First-principles data

## surface reaction CH3N(CH3)CHC(CH2)O* → CH3N(CH2)CHC(CH2)O* + H* on the Ni-terminated δ-Ni2Si(100) surface (axes b < a < c)
optB88-vdW//rev-vdW-DF2 results
remark: not checked against measurements
reaction energy with each species adsorbed separately: 0.41 eV

## OSG (SiCOH) with one methyl group per Si atom (modeled as Si22C22O33H66), reaction Si-CH3 + NH3 → Si-NH2 + CH4 of one molecule with one Si-CH3 bond, at one 1.84 Å Si–C linkage selected for a low-energy saddle point, target Si bonded to 3 O and 1 C, leaving C to 3 H and 1 Si, with Si–C–X angles of 110°, 111° and 113°
r²SCAN+rVV10 results
remark: this method missed its lab check on reaction energies; the glass is a bond-switching model
overall reaction energy from the separated molecule and glass to the reacted glass and gaseous by-product (negative if exothermic): -0.73 eV

## the reaction CH3C(C)OH* → CH3C(C)O* + H* on Ru/Si-terminated CsCl-type RuSi(110)
rev-vdW-DF2 results
remark: not checked against measurements
reaction energy with each species adsorbed separately: -0.02 eV

## elementary step CH3C(CH)C(CH2)CH3* + O* → CH3C(C)C(CH2)CH3* + OH* on Ru(10-15)
optB88-vdW//rev-vdW-DF2 results
remark: not checked against measurements
reaction energy with each species adsorbed separately: -0.39 eV

## otherwise H-covered Ge(001)-2×1 with its in-plane lattice constant strained by −1.5%, reaction Cl* + H* → HCl(g) (recombinative desorption; both atoms leave one Ge atom) with both atoms from the first of two neighbouring top atoms that aren't dimerised (GeH-Cl and GeH-H), cell cross-section 2.48 nm² parallel to the surface
RPBE//r²SCAN+rVV10 results
remark: not checked against measurements
reaction energy including product desorption: 0.80 eV
reaction energy with products still adsorbed: 0.76 eV
ΔE_des of the gaseous product: 0.04 eV

## a-Si3N4 with 4.3 NH2/nm² and 4.3 NH/nm², reaction [C5HF6O2]* + MoCl5 → Cl* + [C5HF6O2]MoCl4 at a full inhibitor layer of hexafluoroacetylacetone (enol) (bound by Hhfac + NH2* → C5HO2F6* + NH3; 1.7 per nm²), cell footprint 1.16 nm²
HSE06-D3(BJ)//r²SCAN+rVV10 results
remark: not checked against measurements; its edge-sharing tetrahedra may be unusually reactive; one patch of a glass that a learned potential made; the slab has a lower form
reaction energy from the separated reactants to the adsorbed products: -0.31 eV
energy of the separated products relative to the separated reactants: -0.08 eV

## amorphous Zr2Al2O7 network, reaction Zr-O + HF → Zr-F + H-O of one molecule with one Zr-O bond, minimum from a search over such bonds
r²SCAN on r²SCAN+rVV10 geometries results
remark: the same calculation in r2SCAN+rVV10 missed its lab check on reaction energies; a learned potential made the glass; the search is unsure in glasses with a metal
energy change on reaction, starting from the free gas and the gas-free glass (negative when favoured): -1.32 eV

## H2* → 2 H* on H-precovered Mo(110) (8.0 H/nm²), 1.12 nm² of surface per periodic cell
optB88-vdW//rev-vdW-DF2 results
remark: not checked against measurements; it may split as it lands
reaction energy with each species adsorbed separately: -0.96 eV

## dissociation of Ta(CH3)(NH)Cl2* into Ta(CH3)NCl2* and H* on N-terminated ε-TaN(10-11)
r²SCAN+rVV10//rev-vdW-DF2 results
remark: this method puts whole depositions too far uphill
reaction energy with each species adsorbed separately: -0.75 eV

## amorphous HfAl2O5, reaction Hf-O + H2O → Hf-OH + H-O of one molecule with one Hf-O bond, at one 2.07 Å bond picked for a low transition state, with the attacked Hf bonded to 7 O, and the leaving O to 2 Al and 1 Hf at angles of 103° and 104° to the bond
PBE0-D3(BJ) on r²SCAN+rVV10 geometries results
remark: the same calculation in r2SCAN+rVV10 missed its lab check on reaction energies; a learned potential made the glass; other bonds change too; the search is unsure in glasses with a metal; the attacked bond doesn't fully break; includes a lasting rearrangement of the glass
energy change on reaction, starting from the free gas and the gas-free glass (negative when favoured): -0.80 eV

## ring-opening step cyclo[CCCHCHCH]* -> CCHCHCHC* on the Rh(211) surface
optB88-vdW//rev-vdW-DF2 results
remark: not checked against measurements
reaction energy with each species adsorbed separately: -1.00 eV

## SiH_ads → H_ads + Si_ads on the (211) surface of iridium
rev-vdW-DF2 results
remark: not checked against measurements
reaction energy with each species adsorbed separately: -0.36 eV

## H-capped silicon (100)-(2×1) surface, one H on each atom of the dimers, reaction BuSH → SBu* + H* (by S-H scission, opening one of the surface's Si-Si bonds; BuSH = butanethiol), cell footprint 1.18 nm²
optB88-vdW//r²SCAN+rVV10 results
remark: not checked against measurements
reaction energy from the separated reactants to the adsorbed products: -1.01 eV

## amorphous TiO2 with 4.1 OH per nm², reaction O-H* + Ru(cymene)(chd) → O-Ru(cymene)(chd·H)* (Ru(cymene)(chd) = (1,3-cyclohexadiene)(p-cymene)ruthenium), 1.46 nm² cell
rev-vdW-DF2//r²SCAN+rVV10 results
remark: not checked against measurements; one patch of a glass that a learned potential made
reaction energy from the separated reactants to the adsorbed products: -1.55 eV

## amorphous HfO2 with 6.7×10¹⁴ OH/cm², reaction [C4H9S]* + Hf(OtBu)4 → OtBu* + [C4H9S]Hf(OtBu)3 (Hf(OtBu)4 = tetrakis(tert-butoxo)hafnium) at a full inhibitor layer of butanethiol (bound by BuSH + OH* → C4H9S* + H2O; 3.3 per nm²), cell footprint 1.19 nm²
rev-vdW-DF2//r²SCAN+rVV10 results
remark: not checked against measurements; one patch of a glass that a learned potential made
reaction energy from the separated reactants to the adsorbed products: -0.34 eV

## dissociation of adsorbed SiF3N(CH3)2 into adsorbed SiF2N(CH3)2 and F on Mo/Si-terminated tetragonal MoSi2(110)
optB88-vdW//rev-vdW-DF2 results
remark: not checked against measurements
reaction energy with each species adsorbed separately: -0.49 eV

## SiF3(ads) → SiF2(ads) + F(ads) on NiSi(010) (Ni/Si termination, b < a < c)
optB88-vdW//rev-vdW-DF2 results
remark: not checked against measurements
reaction energy with each species adsorbed separately: -0.27 eV

## amorphous ZrSiO4 network, reaction Si-O + H2O → Si-OH + H-O of one molecule with one Si-O bond, for cleavage of one typical 1.58 Å bond between the Si under attack (bound to 4 O) and the departing O (bound to 1 Si and 1 Zr, bond angle 140°)
r²SCAN+rVV10 results
remark: this method missed its lab check on reaction energies; a learned potential made the glass; other bonds change too; the search is unsure in glasses with a metal; the attacked bond doesn't fully break
energy change on reaction, starting from the free gas and the gas-free glass (negative when favoured): 0.33 eV

## amorphous Al2O3 with 7.2 OH per nm², reaction OH* + PhCOOH → C7H5O2* + H2O (PhCOOH = benzoic acid), 1.11 nm² cell
optB88-vdW//r²SCAN+rVV10 results
remark: not checked against measurements; one patch of a glass that a learned potential made; the slab has a lower form
reaction energy from the separated reactants to the adsorbed products: -1.27 eV

## CH2CCCCH2* → CH2CCCCH* + H* on Co/Si-terminated CoSi2(110)
optB88-vdW//rev-vdW-DF2 results
remark: not checked against measurements
reaction energy with each species adsorbed separately: 0.26 eV

## dissociation step *AlH(CH3)Cl → *AlHCl + *CH3 on the (110) facet of NiAl terminated by both Al and Ni
RPBE//rev-vdW-DF2 results
remark: this method puts whole depositions too far uphill
reaction energy with each species adsorbed separately: 0.73 eV

## β-Mo2N(001) surface reaction Mo(NH)F6(ad) + H(ad) → Mo(NH)F5(ad) + HF(ad) (Mo/N termination)
rev-vdW-DF2 results
remark: this method puts whole depositions too far uphill
reaction energy with each species adsorbed separately: 0.05 eV

## reaction Ru(tmm)(CO)* → Ru(CO)* + tmm* on Al-terminated RuAl(100), tmm: trimethylenemethane
optB88-vdW//rev-vdW-DF2 results
remark: this method puts whole depositions too far uphill
reaction energy with each species adsorbed separately: -0.12 eV

## decomposition of CH3CH2CH* into CH3CH2C* and H* over Si/Ti-terminated TiSi2(131) in the C54 phase (lattice constants ordered a < b < c)
optB88-vdW//rev-vdW-DF2 results
remark: not checked against measurements
reaction energy with each species adsorbed separately: 0.22 eV